Calculated properties

Crystal	System	Method	Remark	log10(R_Ru(0001)/R_SiO$_2$) for uptake at 150 °C	log10(R_Ru(0001)/R_SiO$_2$) for uptake at 250 °C	log10(R_Ru(0001)/R_SiO$_2$) for uptake at 350 °C
clean Ru(0001) compared with amorphous SiO$_2$ with an OH density of 4.1 nm⁻²	initial uptake of AlCl3 after the inhibitor aniline (100 Pa; a layer with a one-molecule gap in each cell wherever it stays), precursor pressure at the surface 10 Pa	transition-state theory on r2SCAN+rVV10 (no better than guessing on published processes)	this method missed its lab check on sticking probabilities; first steps on ideal surfaces, not a film's selectivity; one patch of a glass that a learned potential made; the reference surface relaxed to a lower form; the slab has a lower form; this approach missed its lab check on selectivity; uptake on Ru(0001) may be too high; uptake on SiO2 may be too high	0.0	0.0	0.0